First-principles data

Crystal, Space group, Functional, Mean distance from Ni to its 11 nearest neighbours [Å]
Fe-Co-Ni-Pt compound Fe4CoNi3Pt4, Imm2, r²SCAN, 2.606